First-principles data

Crystal; Space group; System; Functional; Result
orthorhombic ScTiNi; Pnma, orthorhombic; -; DFT-LDA; density of states within about 0.4 eV of the Fermi level 0.845 states/eV per atom
Mg2Zn3S2Te3; R3m; -; r2SCAN meta-GGA; formation energy -0.9 eV/atom
rhombohedral Na₂MnTeO₆; R3, rhombohedral; collinear AFM, moments changing sign from one (0001) plane to the next; r2SCAN meta-GGA; "density 4.532 g/cm³; mean distance to the nearest neighbour 1.985 Å"
orthorhombic Ta₂Nb₃Pd; Cmmm, orthorhombic; -; r²SCAN+rVV10; volume 17 Å³/atom